Computed values

formula, symmetry, system, method, "net atomic charge of Cr from Bader analysis, lowest-energy state [e]", "m_Cr, lowest-energy state [Bohr magnetons]", "defect-induced volume change upon relaxation, lowest-energy state [Å^3]", shortest Cr-Si distance in the lowest-energy state [Å], shortest Cr-Ni distance in the lowest-energy state [Å]
Ni₂Si, Pnma, "Cr diffusing by the vacancy mechanism, Ni-substitutional, in a pair with V_Ni, axes chosen so that c > a > b", DFT (r2SCAN), 0.82, 2.84, -0.5, 2.47, 2.56